Calculated properties

r2SCAN meta-GGA predicts that MgLaNi2Ga2 (P-3m1) (+2.4% biaxial strain in the (0001) plane) has an out-of-plane strain normal to (0001) of -1.380 %.